compound; space group; method; hole mass (harmonic mean over directions) [m_e]
Ca₃Sc₂O₆; I4/mmm, #139; DFT (PBEsol); 1.212
Ge₂H₆O₂S; Cmcm, #63; PBEsol+D3(BJ); 1.449